At the PBEsol level, Cu2SiSe3 [P2_1/c, monoclinic] ((001) biaxial strain, ε = +1.5%) shows a maximum distance from Si to its first-shell neighbors of 2.347 Å and a strain perpendicular to the (001) plane of -1.460 %. At the r²SCAN level, Ga4NAs2P [R3m, rhombohedral] (under 7.5 GPa pressure) shows an average volume per atom of 18 Å³ per atom. According to HSE06, ordered CuInTe1.5S0.5 [C2, monoclinic] has a computed bandgap energy of 1.0 eV. According to PET-MAD-S 1.6+D3(BJ) (machine-learned potential), ZnAl3AsSe4 [P1, triclinic] has a K0 of 47 GPa. According to LDA, Sc4CoCu3 [P4/mmm] has a ΔEf of -0.3 eV/atom. According to PBEsol, Cu3VS3Te [R3m, rhombohedral] (remark: without LO-TO splitting) has a highest-frequency Γ mode without LO–TO splitting of 441 1/cm. At the MACE-MPA-0 (machine-learned potential) level, Ba2Mg4CoPt [Amm2, orthorhombic] (Amm2 configuration, 67% heteroatomic pairs) shows an average volume per atom of 27 Å³ per atom. At the r²SCAN level, AgIn3 [Pmmn] shows an average volume per atom of 24 Å³ per atom. According to r²SCAN, Sc8Ru6CoRh [Cmmm, orthorhombic] (uniaxial [010] strain of +3%) has a mean density of states in a window of roughly ±0.4 eV centred on EF of 0.698 states/eV per atom, a strain energy per atom of 9.147 meV atom⁻¹ and an axial stress under uniaxial loading (tensile positive) of 6.002 GPa. At the PBEsol level, NpN [P63mc] shows a mean density of states in a window of roughly ±0.2 eV centred on EF of 2.304 states/eV per atom, a Fermi velocity averaged over the Fermi surface of 0.515 10⁵ m/s, a spin polarization near the Fermi level of 96.89 %, a Voigt–Reuss–Hill shear modulus of 20.35 GPa, an E_VRH of 58.23 GPa and a ΔE relative to the B1 phase of 380.4 meV atom⁻¹. According to r²SCAN, TiRu6Si5 [Cmmm, orthorhombic] (uniaxial [010] strain of +1%, laterally clamped) has a mean NN distance of 2.526 Å, a smallest first-neighbour distance of ruthenium of 2.511 Å and a maximum distance from Ru to its first-shell neighbors of 3.032 Å. According to HSE06, CsAs4N3O6 [P6/mmm] has a computed min. direct gap of 4.472 eV and a directionally averaged hole effective mass (harmonic mean) of 2.177 m0. At the SevenNet-l3i5 (machine-learned potential) level, TiTlBr6 [R-3] shows a ΔEf of -1.1 eV/atom. At the PET-MAD-S 1.6+D3(BJ) (machine-learned potential) level, ordered AlSe0.25S0.75 [Cm, monoclinic] (remark: without LO-TO splitting) shows a highest-frequency Γ mode without LO–TO splitting of 464 1/cm. According to PBEsol, Mg3TeSe2 [Immm] has a computed bandgap energy of 0.8 eV. According to rev-vdW-DF2, VPt3Se6Te2 [P3m1] has an average volume per atom of 22 Å³ per atom. According to LDA, VS2H [R3m, rhombohedral] (at the lattice parameters of NbS2H) has a K0 of 26 GPa. At the WC level, Fe3CoSi4 [R3, rhombohedral] ((0001) biaxial strain, ε = +2.4%) shows a mean density of states in a window of roughly ±0.2 eV centred on EF of 0.822 states/eV per atom, a spin polarization near the Fermi level of -2.49 % and a largest local spin magnetic moment μ_spin of 0.660 μ_B. According to r²SCAN, In2Ga5PSb6 [R3m, rhombohedral] has a lattice parameter a of 4.358 Å, a cell length c of 75.00 Å, a mass density of 5.411 g/cm3, a mean NN distance of 2.630 Å, a smallest first-neighbour distance of antimony of 2.649 Å and a maximum distance from Sb to its first-shell neighbors of 2.821 Å. According to r2SCAN+rVV10, CoNi5Si3 [Amm2, orthorhombic] has an average volume per atom of 11 Å³ per atom. According to MACE-MPA-0 (machine-learned potential), Na2NiCuAs2 [P-6m2, hexagonal] has an average volume per atom of 21 Å³ per atom. According to r²SCAN, Ti2Si2WC5 [P3m1, trigonal] has an average volume per atom of 12 Å³ per atom. At the PBEsol level, MnRhTe [F-43m, cubic] shows an elastic constant C12 of 114.5 GPa, an elastic constant C44 of 34.26 GPa, a largest local spin magnetic moment μ_spin of 3.724 μ_B, a Poisson's ratio (Hill) of 0.398, a polycrystalline longitudinal elastic wave velocity vl of 4.417 km s⁻¹ and a polycrystalline transverse sound velocity of 1.819 km s⁻¹. According to PBEsol, V2Mn3CoPb2 [R3m, rhombohedral] has an elastic constant C44 of 64.43 GPa, a Poisson's ratio (Hill) of 0.347, a polycrystalline longitudinal elastic wave velocity vl of 5.052 km s⁻¹, a polycrystalline transverse sound velocity of 2.444 km s⁻¹ and a θD from the mean sound velocity of 342.6 K.